First-principles data

crystal, system, method, remark, result
amorphous SiO2 with 4.1 OH per nm², "C atom (in C3H8HfN; bonded to 3 H and N) of the adsorbed product of the step O-H* + (O)2Hf(NEtMe)2* → (O)3Hf(NEtMe)* + HNEtMe (earlier: Hf(NEtMe)4 binds at O-H and loses NEtMe as HNEtMe, then the grafted group loses NEtMe as HNEtMe to another O-H), coverage 0.69 per nm²", HSE06 ΔSCF on r²SCAN+rVV10 geometries, "its lab check passed, but had no case like this; one small patch, and a learned potential made the glass; the surface is metastable, as it has a lower form; the product may have lower forms", "EB(C 1s) (adsorbate-free surface E_vac = 0, calibrated to one experimental line) 291.35 eV"
monoclinic hafnium oxide, "boron interstitial defect, net spin 1 μB at charge +2 and 0 μB at charge +1, in a metastable form at charge +2", r²SCAN, one charge is never the lowest (negative U); such values missed their lab check, luminescence band width at 0 K for capture of an electron by the defect with charge +2 0.54 eV
zero-bias MIM junction of FE ZrO2(001) (Pca2_1) with V(110) on both sides, "8 cation planes thick, bcc V strained to fit the film, abrupt single-domain model, polarization counted from cubic fluorite", RPBE on r²SCAN+rVV10 geometries, "the same calculation in HSE06 missed its lab check; a band edge is near the Fermi level in r2SCAN+rVV10, so carriers may spill into the film", n-type Schottky barrier with polarisation pointing away from the interface 0.76 eV; EC − EF at the interface that the polarisation points towards 0.21 eV; hole barrier height for polarization directed away from the interface 3.19 eV; hole SBH at the interface on the head side of the polarization vector 3.74 eV
"Si-O bond breaking by acid hydrolysis (H3O⁺, aqueous) in the Si(OH)3-OSiH3 cluster model of SiO2", "2 further explicit waters, etchant at 1 mol/L, associative path", r²SCAN-D4/SMD//B3LYP-D4, "this method missed its lab check; probably too high, as the hydronium must stay beside the bond", "Gibbs free energy of association of the separated reactants into the reactant complex at 25 °C 19.9 kJ/mol; ΔG‡(TS1) vs. separated reactants (Si–O formation + H transfer, 25 °C) 79.0 kJ/mol; G_rel of the intermediate (adduct, 25 °C, separated reactants as reference) 73.9 kJ/mol; free-energy change from the separated reactants to the second transition state (Si–O bond scission accompanied by hydrogen transfer) at 25 °C 79.3 kJ/mol; ΔGPC relative to isolated reactants (T = 25 °C) 44.8 kJ/mol"
amorphous Al2O3 with 7.2 OH/nm², "bis(tert-butylimido)bis(dimethylamido)molybdenum adsorbed on a full inhibitor layer of acetylacetone (enol) (bound by Hacac + OH* → C5H7O2* + H2O; 3.6 per nm²), less one molecule per cell,, 1.11 nm² cell", transition-state theory on r²SCAN+rVV10, not checked against measurements; crowded by its periodic images; one patch of a glass that a learned potential made; the slab has a lower form; with estimated vibrations, "activation energy of non-dissociative desorption at 250 °C (Arrhenius) 0.97 eV; log10 of the attempt frequency for molecular desorption in s⁻¹ at 250 °C 19.7; lg(k_des/s⁻¹), molecular desorption, T = 150 °C 8.1; lg(k_des/s⁻¹), molecular desorption, T = 250 °C 10.4; lg(k_des/s⁻¹), molecular desorption, T = 350 °C 11.8"
reaction 31 Ni(CH2CHCH2)Cp(g) + 6 Si2Cl6(g) + 18 H2(g) → Ni31Si12(s) + 31 CpH(g) + 31 CH2CCH2(g) + 36 HCl(g), -, rev-vdW-DF2, "this method missed its lab check, putting depositions too far uphill", ΔE_elec of reaction 33.12 eV; reaction free energy at 200 °C with each gas at 1 bar -3.23 eV; reaction free energy at 300 °C with each gas at 1 bar -10.21 eV; reaction free energy at 400 °C with each gas at 1 bar -17.01 eV
a-InGaZnO4 at a low density of 4.75 g/cm³, "O atom (bonded to 2 In and 2 Ga at 1.99 to 2.27 Å), defect-free, quenched sample 5", LAK on r²SCAN geometries, such values missed their lab check; a learned potential made the glass, C_Q(¹⁷O) 2.32 MHz
clean Si(100)-p(2×2) surface with asymmetric dimers, "Si atom (bonded to 3 Cl and Si) of intact adsorbed Si2Cl6, coverage 0.85 per nm²", r²SCAN ΔSCF on r²SCAN+rVV10 geometries, "its lab check passed, but had no case like this; at best metastable, as a reacted form is lower", ΔBE_initial(Si 2p3/2) vs. substrate peak 1.88 eV
CH3C(CH)CC(CH)CH3* → CH3C(C)CC(CH)CH3* + H* on Ru(10-11), -, optB88-vdW//rev-vdW-DF2, the same calculation in rev-vdW-DF2 missed its lab check, activation energy (Ea) relative to the adsorbed reactant state 0.67 eV
rutile TiO2 with 2 Al for Ti and 1 O vacancy in 8 formula units, "lowest arrangement found, (100) film at +2% biaxial strain, space group P1, the ideal rutile cell's axes", r²SCAN+rVV10, this method missed its lab check; r2SCAN+rVV10 missed a lab check of how strain shifts anatase's soft mode; undoped rutile TiO2 comes out much too soft, soft-mode frequency along the a axis 272 cm^-1; soft phonon frequency for polarization along b 272 cm^-1; c-axis soft-mode frequency 125 cm^-1; fraction of the a-axis ionic permittivity due to the soft mode 0.19; proportion of the ionic dielectric response along b arising from the soft phonon 0.28; soft-mode fraction of the ionic dielectric constant along c 0.66
amorphous In-Ga-Zn oxide (In:Ga:Zn = 1:1:2), "Zn atom (bonded to 4 O; 3.96 Å from the defect) at interstitial H (charge +1; as a hydroxyl; nearest metals Ga at 2.4 Å, Zn at 2.5 Å, Zn at 2.6 Å, Zn at 2.8 Å and Ga at 2.9 Å)", LAK on r²SCAN geometries, such values missed their lab check; a learned potential made the glass, ⁶⁷Zn quadrupolar coupling constant C_Q -29.1 MHz
polar Pca2₁ phase of Hf0.5Zr0.5O2 with 6.25 cat.% Sc and compensating vacancies on 1.56% of O sites, "clamped to the polar phase's (111) plane at 0% biaxial strain, in its own lowest orientation, one quasi-random Hf15Zr15Sc2O63 cell", r²SCAN, not checked against measurements, calculated energy band gap (counting any defect levels) 4.0 eV
Mo(110) (clean surface), "reaction MoCp2H2 → MoH(C5H5)2* + H* (MoCp2H2 = bis(cyclopentadienyl)dihydridomolybdenum) at a full inhibitor layer of butanethiol (bound by BuSH → C4H9S* + ½ H2; 5.9 per nm²), 1.54 nm² cell, gas at 10 Pa", transition-state theory on r²SCAN+rVV10, "not checked against measurements; from a constrained structure, not a true saddle; the inhibitors move aside, over an unknown barrier; the top may be a constrained point on the way into the layer; with estimated vibrations", activation energy for reaction out of the adsorbed state from the Arrhenius equation at 250 °C 3.71 eV; log10(ν / s⁻¹) of the reaction out of the adsorbed state at 250 °C 12.1; log10 of the rate constant from the adsorbed state in s⁻¹ at 250 °C -23.7; log10 γ (γ = reaction probability per collision) at 250 °C -37.9
gas-phase dissociative electron attachment e⁻ + NbO(OMe) → NbO⁻ + OCH3, -, r²SCAN-D4//ωB97X-D3(BJ), not checked against measurements, 0 K thermochemical limit for the reaction 3.21 eV
isolated Cu adatom at an Mg-alloyed A-type step edge on Cu(111) (Mg in alternate edge sites), -, transition-state theory on PBEsol with r²SCAN+rVV10's prefactor, "the same calculation in r2SCAN+rVV10 missed its lab check on barriers; the adatom is metastable, as it's lower once it enters or rearranges the surface; the added element's arrangement is assumed; the prefactor is assumed, and may be tenfold off", "interlayer mass-transport rate per path, exchange mechanism, downward, at 25 °C 1.8e+07 s⁻¹; interlayer mass-transport rate per path, exchange mechanism, downward, at 100 °C 1.9e+08 s⁻¹; interlayer mass-transport rate per path, exchange mechanism, downward, at 250 °C 2.7e+09 s⁻¹; interlayer mass-transport rate per path, exchange mechanism, downward, at 400 °C 1.2e+10 s⁻¹"
dissociative ionization of gaseous MoO(OH)2 by electron impact to give MoO(OH) + OH⁺ + 2 e⁻, -, ωB97M-V//ωB97X-D3(BJ), not checked against measurements; a ground state's spin is unsure, 0 K thermochemical limit for the reaction 17.37 eV
silicon (space group Fd-3m) with a substitutional tellurium concentration of 1.5×10²¹ atoms/cm³ (3.12 at.%), "periodic array of neutral dopants, at the undoped r2SCAN lattice, no spin-orbit coupling", TASK on r²SCAN geometries, not checked against measurements, number of conduction electrons per impurity atom 2
vacancy-compensated ZB GaN (4.17% of cation sites and 4.17% of N sites vacant), "stress-free, Ga46N46 cell", LDA, not checked against measurements, ΔE vs. wurtzite (B4) 24.6 meV per formula unit
amorphous In-Ga-Zn oxide (In:Ga:Zn = 3:1:2), "O atom (bonded to 1 In and 2 Ga at 1.86 to 2.08 Å), defect-free, quenched sample 6", r²SCAN, such values missed their lab check; a learned potential made the glass, C_Q(¹⁷O) 3.43 MHz; quadrupole asymmetry parameter η 0.49
pair of identically oriented InSe monolayers stacked as AbbA BccB, "at +1% biaxial strain, sites lettered from the bottom, anions in capitals", HSE06 on r²SCAN+rVV10 geometries, not checked against measurements, calculated energy band gap 1.7 eV
CH2C(O)O* + O* → CHC(O)O* + OH* step on the (211) surface of Rh, -, r²SCAN+rVV10//rev-vdW-DF2, the same calculation in rev-vdW-DF2 missed its lab check; the slab's lower magnetic state isn't used, energy barrier measured from the isolated adsorbed reactants 1.41 eV
polar o-phase (Pca21) ZrO2 (101) film with 4 layers of metal ions and vacuum on both sides, "polar axis c, with 3 H2O taken up on each face and 1 × (H⁺ taken off on the positive face and H⁺ added on the negative face) per 37 Å² cell", r²SCAN+rVV10, not checked against measurements, average length of the bond from H2O to its 1 coordinating metal ion at the negative polar termination 2.37 angstrom; mean net charge from Bader analysis of H2O with 1 cation neighbour on the polarisation's negative face 0.00 e
the gas-phase dissociative ionization e⁻ + AlH2(nPr) → AlH2⁺ + nPr + 2 e⁻, -, ωB97M-V//ωB97X-D3(BJ), not checked against measurements, 0 K thermochemical limit for the reaction 10.32 eV
AlH2Cl adsorbed on the Al/Rh-terminated RhAl(110) surface, -, rev-vdW-DF2, -, "adsorption zero-point energy difference, adsorbed minus free state 0 eV; total net Bader charge summed over the adsorbate atoms 0.68 e; work function change upon adsorption at one adsorbate per 1.01 nm² 0.14 eV; highest harmonic wavenumber of the adsorbate 1762 cm^-1"